When Re4Xe3O10F14 (space group P-1) is calculated with r2SCAN+rVV10, the energy separation ΔE to the next valence band is 0.37 eV.

When FrNaCl2 (space group P4/nmm) is calculated with r2SCAN+rVV10, the energy separation ΔE to the next valence band is 0.00 eV.

When Cs2BO2(OH) (space group Pnma) is calculated with r2SCAN, the energy separation ΔE to the next valence band is 0.00 eV.

We ran r2SCAN+rVV10 on PHF2 (space group P212121) and found that its energy separation ΔE to the next valence band is 0.00 eV.

We ran r2SCAN+rVV10 on C14H12BrNO (space group P21) and found that its energy separation ΔE to the next valence band is 0.00 eV.

We ran r2SCAN on Ra(BF4)2 (space group C2/m) and found that its energy separation ΔE to the next valence band is 0.03 eV.

We ran r2SCAN on BaNd2ZnO5 (space group I4/mcm) and found that its energy separation ΔE to the next valence band is 0.00 eV.

When TlCd2PaO6 (space group R3) is calculated with r2SCAN, the energy separation ΔE to the next valence band is 0.25 eV.

When double perovskite Ba2HoTaO6 is calculated with r2SCAN, the energy separation ΔE to the next valence band is 0.00 eV.

When gamma′-V2O5 is calculated with r2SCAN, the energy separation ΔE to the next valence band is 0.00 eV.

When Cs3AgSe (space group P21/m) is calculated with r2SCAN+rVV10, the energy separation ΔE to the next valence band is 2.15 eV.

When K4SnBr6 (space group R-3c) is calculated with r2SCAN+rVV10, the energy separation ΔE to the next valence band is 0.00 eV.

When C24H37AuCl4O10 (space group P-1) is calculated with r2SCAN+rVV10, the energy separation ΔE to the next valence band is 0.03 eV.

We ran r2SCAN+rVV10 on C13H9N3O6S2 (space group P-1) and found that its energy separation ΔE to the next valence band is 0.00 eV.

When FrGaHP3O10 (space group C2) is calculated with r2SCAN, the energy separation ΔE to the next valence band is 0.08 eV.

We ran r2SCAN on CaBeSiO4 (space group Cm) and found that its energy separation ΔE to the next valence band is 0.70 eV.

When TlScSe2 (space group P63/mmc) is calculated with r2SCAN+rVV10, the energy separation ΔE to the next valence band is 0.83 eV.

We ran r2SCAN+rVV10 on LaMgAuTe3 (space group P21/m) and found that its energy separation ΔE to the next valence band is 0.26 eV.

We ran r2SCAN+rVV10 on Rb3La2InS6 (space group C2/m) and found that its energy separation ΔE to the next valence band is 0.00 eV.

When TiNb2O7 (space group P1) is calculated with r2SCAN, the energy separation ΔE to the next valence band is 0.03 eV.

We ran r2SCAN on Ba3Sc2O5S (space group P4/mmm) and found that its energy separation ΔE to the next valence band is 0.00 eV.

When Li2PbRh2O6 (space group C2/m) is calculated with r2SCAN, the energy separation ΔE to the next valence band is 0.17 eV.

When GeO2 (space group P6322) is calculated with r2SCAN, the energy separation ΔE to the next valence band is 0.00 eV.

When Sr14Sn3P12 (space group R3) is calculated with r2SCAN+rVV10, the energy separation ΔE to the next valence band is 0.08 eV.

We ran r2SCAN on ZnAl2Se4 (space group P-42m) and found that its energy separation ΔE to the next valence band is 0.00 eV.

We ran r2SCAN+rVV10 on CsBiP2S6 (space group P21) and found that its energy separation ΔE to the next valence band is 0.00 eV.

We ran r2SCAN on InTaTeO5(TeO3) (space group Pca21) and found that its energy separation ΔE to the next valence band is 0.52 eV.

We ran r2SCAN on Li2BaNb2O7 (space group C2/m) and found that its energy separation ΔE to the next valence band is 0.00 eV.

When BiSbS3 (space group Pnma) is calculated with r2SCAN+rVV10, the energy separation ΔE to the next valence band is 0.00 eV.

We ran r2SCAN+rVV10 on Rb2ThCl4F2 (space group C2/m) and found that its energy separation ΔE to the next valence band is 0.12 eV.

When K2MgB4N4H20 (space group I41/a) is calculated with r2SCAN, the energy separation ΔE to the next valence band is 0.00 eV.

We ran r2SCAN+rVV10 on PdGeSeS2 (space group C2/m) and found that its energy separation ΔE to the next valence band is 0.10 eV.